Computed values

- RuCoNiCu2Al5 (Amm2): HSE06 DOS within ~0.4 eV of EF 0.216 states/eV per atom, spin polarization near the Fermi level 5.44 %, largest local spin magnetic moment μ_spin 1.444 μB, ΔH_mix relative to RuNi2Cu2Al5 (Amm2) and RuCo2Cu2Al5 (Amm2) -0.395 meV/atom
- Bi3TeSe3 (P21/m): MACE-MPA-0 (machine-learned potential) (remark: doubtful: it relaxed to a cell whose proportions differ from the given one's by over 8%) wavenumber of the lowest-lying optical phonon at the Brillouin zone centre (negative if imaginary) 20.12 cm^-1
- RbKAuSb (Ama2), neutral Au vacancy, 32-atom cell: MS-PBEl calculated largest energy gap near the Fermi level 1.065 eV, calculated E_gap (HOMO-LUMO) 0.000 eV
- Ti3Ga, (111)-oriented slab, approximately 9 Å thick, with Al on the outermost Ga sites: PBEsol average nearest-neighbor distance 2.723 Å, thickness d from the bottommost to the topmost atom 7.179 Å, distance from a substituted site to the nearest host atom in the film 2.820 Å
- ordered Hg0.2Zn0.8Se0.2S0.6Te0.2 (No. 6): PBEsol atomic volume 22.5 Å³ per atom
- beta-K2SO4-type Ba2SiO4, barium-site magnesium (Mg(Ba)) (20-fold site), on 1 of 8 sublattice sites: DD-PBE0 calculated largest energy gap near the Fermi level 6.482 eV, calculated E_gap (HOMO-LUMO) 6.482 eV
- Ta2WSe4Te2 (No. 156), selenium-site iodine (I(Se)) (site 2 of 4), on 1 of 16 sublattice sites: rVV10 substitution energy E_sub -0.16 eV
- Zr5Zn4Ga (P4/mmm): PET-MAD-S 1.6 (machine-learned potential) formation energy per atom -0.38 eV/atom
- La8Au6LiCu (No. 42): WC (remark: doubtful: it includes the strain energy of another functional's geometry) formation energy per atom -0.55 eV/atom
- LaSc2NO2 (No. 164): PBEsol (remark: without LO-TO splitting) ω_max(Γ) 548 cm^-1
- Y3MgZnGa (No. 8): LDA (remark: doubtful: it includes the strain energy of another functional's geometry) ΔH_mix relative to Y3Zn2Ga (P-3m1) and Y3Mg2Ga (P-3m1) -12.71 meV/atom
- Ca2Cu2AsSb (P-6m2), neutral Cu vacancy (next to 3 Sb), 24-atom cell: PBEsol (remark: doubtful: the average over energy may be far from the value at the Fermi level itself, and can even change the other way) DOS within ~0.4 eV of EF 0.138 states/eV per atom
- La2RhPdGe4 (Amm2): r²SCAN unit-cell parameter a 4.395 Å, lattice constant b 4.394 Å, c 17.31 Å, crystal density 7.726 g/cm3, average nearest-neighbor distance 2.666 Å, minimum distance between any two atoms 2.426 Å
- ZrV2Ga4 (I4/mmm), (101) surface, 4.0 Å film: r2SCAN+D3(BJ)-ATM specific surface energy 1.77 J m⁻²
- SrPdSi3 (Fmm2): r²SCAN unit-cell parameter a 6.089 Å, lattice constant b 6.093 Å, c 10.03 Å, crystal density 4.970 g/cm3, average nearest-neighbor distance 2.607 Å, mean interatomic distance between silicon and its 4 nearest neighbouring atoms 2.512 Å
- BaTiO3 (010) surface (No. 15), 10.8 Å thin film: PBEsol specific surface energy 0.56 J m⁻²
- Ba4Pd3 (No. 220), neutral barium vacancy defect (v(Ba)), simulation box of 28 atoms: BEEF-vdW DOS within ~0.4 eV of EF 0.510 states/eV per atom
- Ba2MoO4 (001) surface (No. 139), 6.7 Å thin film: r²SCAN specific surface energy 0.51 J m⁻²
- NiAu4 (I4/m), (110) surface, 4.5 Å film: PBEsol+DMFT highest long-lived on-site d-electron moment in the paramagnetic (PM) phase 0.713 μB, instantaneous d-shell moment (maximum over sites) 1.031 μB, effective mass enhancement 2.965
- Pb2CoWO6 (No. 12), tungsten-site vanadium, on 1 of 4 sublattice sites: HISS (remark: not the ground state) calculated largest energy gap near the Fermi level 2.079 eV, calculated E_gap (HOMO-LUMO) 0.024 eV, total spin magnetic moment of the cell 13 μB, largest local spin magnetic moment μ_spin 3.006 μB
- Ag4Zn2Al (No. 65): HSE06 (remark: doubtful) DOS within ~0.4 eV of EF 0.235 states/eV per atom
- Sr2B2S5 (P1): HISS calculated largest energy gap near the Fermi level 4.203 eV, calculated E_gap (HOMO-LUMO) 4.203 eV
- SrPt2GaGe (P4/nmm): PBEsol formation energy per atom -0.84 eV/atom
- HfTi2Al4 (No. 139): r2SCAN+SOC formation energy per atom -0.44 eV/atom
- Cd2HgTe3 (Cmc21): r²SCAN mean interatomic distance between cadmium and its 4 nearest neighbouring atoms 2.841 Å
- La2W3O12 (C2/c): r²SCAN median optical transition energy E_med 8.437 eV
- Sr2Pd (No. 140): r2SCAN+SOC DOS within ~0.2 eV of EF 0.482 states/eV per atom
- HfI4 (P-1), neutral H interstitial, 30-atom cell, Hf-rich: PBEsol (remark: doubtful: it includes the strain energy of another functional's geometry) E_form 1.55 eV
- Mg4Pd5Cu (No. 123): HSE06 calculated energy gap 0.00 eV
- ScNiZn4 (No. 51), scandium-site hafnium (Hf(Sc)), on 1 of 4 sublattice sites: AM05 (remark: doubtful: it includes the strain energy of another functional's geometry) substitution energy E_sub 0.41 eV
- InGa5N5Sb (No. 156): PBEsol DOS within ~0.4 eV of EF 0.111 states/eV per atom
- ordered Mg1.5Zn0.5Au (No. 123), neutral gold vacancy defect (v(Au)), 24-site supercell, all Δμ = 0 relative to the elemental phases: PET-OMat-S (machine-learned potential) E_form 1.32 eV